La6SnS5 (C2/m) / hybrid DFT (HSE06) / theoretical band gap: 0.00 eV
Sr7La (Fm-3m) / DFT (r2SCAN) / absorption of a small sphere in water (400 to 700 nm): 61 μm²/μm³ / absorption of a small sphere in water (700 to 1350 nm): 9.0 μm²/μm³
Hf3CuSi3 (C2/m) / DFT (r2SCAN) / colour CIELAB (L*): 76 / colour CIELAB (a*): 1 / colour CIELAB (b*): 5 / colour CIELAB (C*): 5
SrGe (Pnma) / DFT (r2SCAN) / wavelength (dip in reflectance): 460 nm / reflectance (dip in reflectance): 40 %
La2Y6Sc (P-6m2) / DFT (r2SCAN) / nearest neighbours (Y–Y): 3.39 Å / nearest neighbours (Y–Sc): 3.42 Å / nearest neighbours (La–Y): 3.62 Å
palladium(II) acetate (P2_1/m) / r2SCAN+rVV10 / gap slope with pressure: -113 meV/GPa / theoretical gap slope with log volume: 1.10 eV / theoretical least direct gap slope with log volume: 1.16 eV / hydrostatic bulk modulus: 9.8 GPa
Ti2NbAuC (P4/mmm) / DFT (r2SCAN) / mean spins with what they induce (Ti): 0.30 μB / mean spins with what they induce (Nb): 0.38 μB
SrPd3O4 (Pm-3n) / DFT (r2SCAN) / bulk modulus: 174 GPa
Cs2MnSn3O8 (R3m) / r2SCAN+U / electron density of states mass: 0.40 m_e / effective density of conduction states at 300 K: 6.3e+18 per cm³ / distance to the next conduction band of its spin: 1.75 eV / hole mass: 2.9 m_e / hole density of states mass: 7.4 m_e / effective density of valence states at 300 K: 5.1e+20 per cm³
ScMg2Ag2 (Cmmm) / DFT (r2SCAN) / resistivity times mean free path along worst axis: 12.8 ×10⁻¹⁶ Ω m²
La2ScIr4Si3 (P-4m2) / DFT (r2SCAN) / mean interband ε2 from 800 to 2500 nm: 25
Ni4RhPd4 (I4/mmm) / DFT (r2SCAN) / net moment: 0.66 μB per atom
Sc3AuN (Imma) / DFT (r2SCAN) / nearest neighbours (Sc–N): 2.22 Å / nearest neighbours (Sc–Au): 2.72 Å
NbMo2Cr (F-43m) / DFT (r2SCAN) / electrons per atom (filled shells, Nb 4d): 4.2 / band centre from the Fermi level (filled shells, Nb 4d): -2.34 eV / electrons per atom (filled shells, Mo 4d): 5.2 / band centre from the Fermi level (filled shells, Mo 4d): -2.47 eV / electrons per atom (filled shells, Cr 3d): 5.1 / band centre from the Fermi level (filled shells, Cr 3d): -1.70 eV
CaAg2Ge2 (P4/nmm) / DFT (r2SCAN) / reflectance (450 nm): 38 % / reflectance (550 nm): 51 % / reflectance (633 nm): 68 % / reflectance (650 nm): 70 %
Na2HPO3 (P21/c) / DFT (r2SCAN) / electrons per atom (filled shells, H 1s): 1.1 / band centre from the valence band top (filled shells, H 1s): -3.71 eV / electrons per atom (filled shells, P 3p): 1.5 / band centre from the valence band top (filled shells, P 3p): -4.80 eV / electrons per atom (filled shells, O 2p): 5.1 / band centre from the valence band top (filled shells, O 2p): -2.10 eV